Computed values

amorphous HfO2 with 6.7 OH per nm², carrying the product of O-H* + MoCp2H2 → O-MoH(C5H5)2* + H2, reaction MoH(C5H5)2* + H2 → MoH2(C5H5)* + CpH, 1.19 nm² cell | rev-vdW-DF2//r²SCAN+rVV10 (remark: not checked against measurements; one patch of a glass that a learned potential made; the reference surface relaxed to a lower form) | E(adsorbed products) − E(separated reactants) 0.41 eV | overall reaction energy, separated reactants to separated products 1.35 eV | overall reaction energy, separated reactants to separated products (annealed surface) 0.87 eV | energy of desorption of the volatile product 0.94 eV
bare W(110), tetrakis(dimethylamido)hafnium adsorbed on a full inhibitor layer of 1-hexene (bound by BuCHCH2 → C6H11* + ½ H2; 3.4 per nm²), 1.48 nm² cell | r²SCAN+rVV10 | shortest N–H distance between the molecule and an inhibitor (N in the molecule, H in the inhibitor) 2.54 Å | h(Hf) of the precursor above the uppermost heavy atom of the unperturbed layer 1.0 Å | net Bader charge of the adsorbed molecule 0.02 e
a-SiO2 (4.1 OH nm⁻²) bearing O-Ru(cymene)(chd·H)* from O-H* + Ru(cymene)(chd) → O-Ru(cymene)(chd·H)*, H2 adsorbed, cell footprint 1.45 nm², gas pressure set to 10 Pa | transition-state theory on optB88-vdW//r²SCAN+rVV10 (remark: not checked against measurements; one patch of a glass that a learned potential made; the precursor's own reaction is doubtful; the slab has a lower form) | log10 of the equilibrium fractional coverage by the intact molecule at 250 °C, ignoring reactions -5.8
bare Ru(0001), reaction [C2H3O2]* + CoCp(CO)2 → [C2H3O2]Co(C5H5)(CO)* + CO (CoCp(CO)2 = dicarbonyl(cyclopentadienyl)cobalt) at a full inhibitor layer of acetic acid (bound by AcOH → C2H3O2* + ½ H2; 7.6 per nm²), 1.57 nm² cell | rev-vdW-DF2//r²SCAN+rVV10 (remark: not checked against measurements) | E(adsorbed products) − E(separated reactants) 1.73 eV | overall reaction energy, separated reactants to separated products 1.83 eV
bare TiN(100), reaction C8H11O2Si* + H2 → C8H12O2Si + H* at a full inhibitor layer of trimethoxy(phenyl)silane (bound by SiPh(OMe)3 → SiC8H11O2* + CH3O*; 1.1 per nm²), 1.78 nm² cell | r²SCAN+rVV10 (remark: this method missed its lab check on layers' densities and losses; its electronic state is in doubt; other bonds change too) | reaction barrier from the adsorbed state 2.17 eV | transition-state energy referenced to the reactants at infinite separation 2.00 eV | E(adsorbed products) − E(separated reactants) 1.45 eV | energy of desorption of the volatile product 1.06 eV
wurtzite CoO(0001) with 5.7 bridging OH per nm² (a model of cobalt's native oxide), carrying the product of MoO2Cl2 → MoO2Cl* + Cl*, reaction MoO2Cl* + H2 → MoHO2* + HCl, cell footprint 1.40 nm², gas pressure set to 10 Pa | transition-state theory on HSE06-D3(BJ)//r²SCAN+rVV10 (remark: not checked against measurements) | Arrhenius activation energy Ea with the adsorbed state as initial state, T = 250 °C 0.99 eV | log10 of the forward rate constant from the adsorbed state (s⁻¹) at 250 °C 0.7 | log10 of the reverse rate constant in s⁻¹ at 250 °C 10.0 | log10 of the reactive uptake coefficient at 250 °C -14.4
Cu(111) (clean surface), (cyclopentadienyl)tris(dimethylamido)hafnium adsorbed on a full inhibitor layer of (dimethylamino)dimethyl(octyl)silane (bound by SiMe2(nOct)(NMe2) → SiC12H28N* + ½ H2; 1.3 per nm²), less one molecule per cell,, 1.48 nm² surface unit cell | r²SCAN+rVV10 | shortest H–Cu distance between the molecule and the surface (H in the molecule, Cu in the surface) 2.23 Å | h(Hf) of the precursor above the uppermost heavy atom of the unperturbed layer -0.4 Å | net Bader charge of the adsorbed molecule -0.03 e
amorphous Al2O3 with 7.2 OH per nm², reaction O-H* + GaCl3 → O-GaCl2* + HCl at a full inhibitor layer of aniline (bound by aniline + OH* → C6H6N* + H2O; 4.5 per nm²), 1.11 nm² cell | ωB97M-V//r²SCAN+rVV10 (remark: not checked against measurements; one patch of a glass that a learned potential made; the slab has a lower form) | E(adsorbed products) − E(separated reactants) -0.27 eV | overall reaction energy, separated reactants to separated products -0.72 eV